Calculated properties

Zn₂Ir₄FeGe in No. 123 by r²SCAN => Im ε_inter at ħω = 3 eV 20, Im ε_inter at ħω = 5 eV 7.7